Calculated properties

At the PBEsol on HSE06 geometries level, Mo_{Sn} in rutile tin(IV) oxide (charge +1, spin 1/2, about D2h symmetry) shows a total spin population on the Mo atoms of 0.69 electrons, a total spin population on the O atoms of 0.19 electrons and a total spin population on the Sn atoms of 0.12 electrons.